Calculated properties

## gaseous PBr3, name: phosphorus tribromide
binary-encounter-Bethe (BEB) theory on Hartree-Fock orbitals with an ωB97M-V threshold results
remark: this method missed its lab check
peak total electron-impact ionization cross section: 14.7 Å²

## gaseous GaHMe, name: hydrido(methyl)gallium
binary-encounter-Bethe (BEB) theory on Hartree-Fock orbitals with an ωB97M-V threshold results
remark: this method missed its lab check
peak total electron-impact ionization cross section: 6.90 Å²

## gaseous Mn(OH)(acac), name: (acetylacetonato)(hydroxo)manganese
binary-encounter-Bethe (BEB) theory on Hartree-Fock orbitals with an ωB97M-V threshold results
remark: not checked against measurements
peak total electron-impact ionization cross section: 17.9 Å²
electron energy at the peak of the ionization cross section: 90 eV

## gaseous SnHEt, name: ethylhydridotin
binary-encounter-Bethe (BEB) theory on Hartree-Fock orbitals with an ωB97M-V threshold results
remark: this method missed its lab check
peak total electron-impact ionization cross section: 10.8 Å²

## gaseous ZnFCl, name: chlorofluorozinc
binary-encounter-Bethe (BEB) theory on Hartree-Fock orbitals with an ωB97M-V threshold results
remark: this method missed its lab check
peak total electron-impact ionization cross section: 6.55 Å²

## gaseous HfMeCl3, name: trichloro(methyl)hafnium
binary-encounter-Bethe (BEB) theory on G0W0 levels//ωB97X-D3(BJ) results
remark: not checked against measurements
peak total electron-impact ionization cross section: 17.4 Å²
electron energy at the peak of the ionization cross section: 69 eV

## gaseous Zn(CH2SiMe3)Cl, name: chloro(trimethylsilylmethyl)zinc
binary-encounter-Bethe (BEB) theory on Hartree-Fock orbitals with an ωB97M-V threshold results
remark: this method missed its lab check
peak total electron-impact ionization cross section: 20.0 Å²

## gaseous Ti(NHMe)(NMe2)3, name: tris(dimethylamido)(methylamido)titanium
binary-encounter-Bethe (BEB) theory on Hartree-Fock orbitals with an ωB97M-V threshold results
remark: not checked against measurements
peak total electron-impact ionization cross section: 32.1 Å²
electron energy at the peak of the ionization cross section: 76 eV

## gaseous Sb(SiMe3)Cl2, name: dichloro(trimethylsilyl)antimony
binary-encounter-Bethe (BEB) theory on G0W0 levels//ωB97X-D3(BJ) results
remark: this method missed its lab check
peak total electron-impact ionization cross section: 25.0 Å²

## gaseous AlCl3(PMe3), name: trichloro(trimethylphosphine)aluminium
binary-encounter-Bethe (BEB) theory on Hartree-Fock orbitals with an ωB97M-V threshold results
remark: this method missed its lab check
peak total electron-impact ionization cross section: 23.2 Å²

## gaseous ClF3, name: chlorine trifluoride
binary-encounter-Bethe (BEB) theory on Hartree-Fock orbitals with an ωB97M-V threshold results
remark: this method missed its lab check
peak total electron-impact ionization cross section: 5.62 Å²

## gaseous Cr(CO)4, name: tetracarbonylchromium
binary-encounter-Bethe (BEB) theory on G0W0 levels//ωB97X-D3(BJ) results
remark: not checked against measurements
peak total electron-impact ionization cross section: 16.8 Å²
electron energy at the peak of the ionization cross section: 92 eV

## gaseous LaH(OiPr)2, name: hydridodiisopropoxolanthanum
binary-encounter-Bethe (BEB) theory on G0W0 levels//ωB97X-D3(BJ) results
remark: not checked against measurements
peak total electron-impact ionization cross section: 28.4 Å²
electron energy at the peak of the ionization cross section: 73 eV

## gaseous WO2(OiPr)2, name: diisopropoxodioxotungsten
binary-encounter-Bethe (BEB) theory on G0W0 levels//ωB97X-D3(BJ) results
remark: not checked against measurements
peak total electron-impact ionization cross section: 28.0 Å²
electron energy at the peak of the ionization cross section: 82 eV

## gaseous [ZnBr2]2, name: zinc dibromide dimer
binary-encounter-Bethe (BEB) theory on G0W0 levels//ωB97X-D3(BJ) results
remark: this method missed its lab check
peak total electron-impact ionization cross section: 21.3 Å²

## gaseous CrCp(CO)2(NO), name: dicarbonyl(cyclopentadienyl)(nitrosyl)chromium
binary-encounter-Bethe (BEB) theory on G0W0 levels//ωB97X-D3(BJ) results
remark: not checked against measurements
peak total electron-impact ionization cross section: 24.9 Å²
electron energy at the peak of the ionization cross section: 84 eV

## gaseous SiHMe2, name: hydridodimethylsilicon
binary-encounter-Bethe (BEB) theory on G0W0 levels//ωB97X-D3(BJ) results
remark: this method missed its lab check
peak total electron-impact ionization cross section: 10.6 Å²

## gaseous SiCl3(NHtBu), name: (tert-butylamino)trichlorosilane
binary-encounter-Bethe (BEB) theory on Hartree-Fock orbitals with an ωB97M-V threshold results
remark: this method missed its lab check
peak total electron-impact ionization cross section: 23.5 Å²

## gaseous MnCp(OH), name: (cyclopentadienyl)(hydroxo)manganese
binary-encounter-Bethe (BEB) theory on G0W0 levels//ωB97X-D3(BJ) results
remark: not checked against measurements
peak total electron-impact ionization cross section: 17.6 Å²
electron energy at the peak of the ionization cross section: 80 eV

## gaseous Ge(NMe2)2, name: bis(dimethylamido)germanium
binary-encounter-Bethe (BEB) theory on G0W0 levels//ωB97X-D3(BJ) results
remark: this method missed its lab check
peak total electron-impact ionization cross section: 21.3 Å²

## gaseous TaF3(NH2), name: amidotrifluorotantalum
binary-encounter-Bethe (BEB) theory on G0W0 levels//ωB97X-D3(BJ) results
remark: not checked against measurements
peak total electron-impact ionization cross section: 10.7 Å²
electron energy at the peak of the ionization cross section: 97 eV

## gaseous In(vinyl)3, name: trivinylindium
binary-encounter-Bethe (BEB) theory on G0W0 levels//ωB97X-D3(BJ) results
remark: this method missed its lab check
peak total electron-impact ionization cross section: 20.5 Å²

## gaseous CH2C≡CH, name: propargyl radical
binary-encounter-Bethe (BEB) theory on G0W0 levels//ωB97X-D3(BJ) results
remark: this method missed its lab check
peak total electron-impact ionization cross section: 7.12 Å²

## gaseous BH(NMe2)2, name: bis(dimethylamino)borane
binary-encounter-Bethe (BEB) theory on G0W0 levels//ωB97X-D3(BJ) results
remark: this method missed its lab check
peak total electron-impact ionization cross section: 19.4 Å²

## gaseous CFI2, name: fluorodiiodomethyl radical
binary-encounter-Bethe (BEB) theory on Hartree-Fock orbitals with an ωB97M-V threshold results
remark: this method missed its lab check
peak total electron-impact ionization cross section: 12.3 Å²

## gaseous Cr(OAc)3, name: tris(acetato)chromium
binary-encounter-Bethe (BEB) theory on G0W0 levels//ωB97X-D3(BJ) results
remark: not checked against measurements
peak total electron-impact ionization cross section: 26.8 Å²
electron energy at the peak of the ionization cross section: 90 eV

## gaseous SiClI3, name: chlorotriiodosilane
binary-encounter-Bethe (BEB) theory on Hartree-Fock orbitals with an ωB97M-V threshold results
remark: this method missed its lab check
peak total electron-impact ionization cross section: 20.5 Å²

## gaseous SiCl2BrI, name: bromodichloroiodosilane
binary-encounter-Bethe (BEB) theory on G0W0 levels//ωB97X-D3(BJ) results
remark: this method missed its lab check
peak total electron-impact ionization cross section: 18.8 Å²

## gaseous TeOF4, name: tetrafluorooxotellurium
binary-encounter-Bethe (BEB) theory on Hartree-Fock orbitals with an ωB97M-V threshold results
remark: this method missed its lab check
peak total electron-impact ionization cross section: 8.03 Å²

## gaseous SiCl2(OSiH3), name: dichloro(siloxo)silicon
binary-encounter-Bethe (BEB) theory on G0W0 levels//ωB97X-D3(BJ) results
remark: this method missed its lab check
peak total electron-impact ionization cross section: 15.2 Å²

## gaseous SiF2(OH), name: difluoro(hydroxo)silicon
binary-encounter-Bethe (BEB) theory on G0W0 levels//ωB97X-D3(BJ) results
remark: this method missed its lab check
peak total electron-impact ionization cross section: 6.71 Å²

## gaseous CaBr, name: calcium monobromide
binary-encounter-Bethe (BEB) theory on Hartree-Fock orbitals with an ωB97M-V threshold results
remark: this method missed its lab check
peak total electron-impact ionization cross section: 9.53 Å²